- Ba2Pd5Si4 in Cmce: r2SCAN CIELAB lightness 72, CIELAB a* 3, b* (CIELAB color) 9, C* (CIELAB color) 10
- PdCu4Zn15 in P4/mmm: r2SCAN CIELAB lightness 89, CIELAB a* 1, b* (CIELAB color) 2, C* (CIELAB color) 2
- SrIrGe in P63/mmc: r2SCAN CIELAB lightness 78, CIELAB a* -2, b* (CIELAB color) 1, C* (CIELAB color) 2
- Tl2RhF8 in C2/m: r2SCAN CIELAB lightness 46, CIELAB a* -5, b* (CIELAB color) 11, C* (CIELAB color) 12
- Cu4Au5Ga2 in C2/m: r2SCAN CIELAB lightness 85, CIELAB a* 4, b* (CIELAB color) 6, C* (CIELAB color) 7
- A15 vanadium-gallium: r2SCAN CIELAB lightness 80, CIELAB a* -2, b* (CIELAB color) 1, C* (CIELAB color) 2
- TaMnRu2 in P4/mmm: r2SCAN CIELAB lightness 79, CIELAB a* 0.00, b* (CIELAB color) -4, C* (CIELAB color) 4
- PdAgZn2 in P4/mmm: r2SCAN CIELAB lightness 92, CIELAB a* -3, b* (CIELAB color) 29, C* (CIELAB color) 29
- In5Ga5Sn in P-6m2: r2SCAN CIELAB lightness 95, CIELAB a* 0.00, b* (CIELAB color) 0.00, C* (CIELAB color) 1
- La2AlSn2 in C2/m: r2SCAN CIELAB lightness 75, CIELAB a* 3, b* (CIELAB color) 0.00, C* (CIELAB color) 3
- YMoRu in Imma: r2SCAN CIELAB lightness 85, CIELAB a* -1, b* (CIELAB color) 2, C* (CIELAB color) 2
- Ca5Ag4Au in P4/mmm: r2SCAN CIELAB lightness 83, CIELAB a* 2, b* (CIELAB color) 11, C* (CIELAB color) 11
- NiCu2Zn in I-4m2: r2SCAN CIELAB lightness 85, CIELAB a* -1, b* (CIELAB color) 4, C* (CIELAB color) 4
- Mg5Pt6Cu in Immm: r2SCAN CIELAB lightness 82, CIELAB a* 1, b* (CIELAB color) 4, C* (CIELAB color) 4
- Ca3Pt2Bi3 in Cmcm: r2SCAN+rVV10 CIELAB lightness 72, CIELAB a* 2, b* (CIELAB color) -1, C* (CIELAB color) 2
- Ba2SrMg2In2 in R-3m: r2SCAN CIELAB lightness 79, CIELAB a* 0.00, b* (CIELAB color) 4, C* (CIELAB color) 4
- RhZn3 in I4/mmm: r2SCAN CIELAB lightness 76, CIELAB a* -1, b* (CIELAB color) 11, C* (CIELAB color) 11
- YSb4Te7 in P-3m1: r2SCAN+rVV10 CIELAB lightness 82, CIELAB a* -1, b* (CIELAB color) 0.00, C* (CIELAB color) 1
- Sc3Pt in Pnma: r2SCAN CIELAB lightness 77, CIELAB a* 0.00, b* (CIELAB color) 9, C* (CIELAB color) 9
- LaNiP2 in I-4m2: r2SCAN CIELAB lightness 68, CIELAB a* 2, b* (CIELAB color) -3, C* (CIELAB color) 4
- Mg5Sn2Si2 in Cmce: r2SCAN CIELAB lightness 83, CIELAB a* 2, b* (CIELAB color) -2, C* (CIELAB color) 3
- MoNi2Rh in Pmm2: r2SCAN CIELAB lightness 85, CIELAB a* -1, b* (CIELAB color) -2, C* (CIELAB color) 3
- HfRhIrSn in F-43m: r2SCAN CIELAB lightness 70, CIELAB a* 2, b* (CIELAB color) -3, C* (CIELAB color) 4
- Ru6PdP4 in P-6m2: r2SCAN CIELAB lightness 78, CIELAB a* -2, b* (CIELAB color) 5, C* (CIELAB color) 5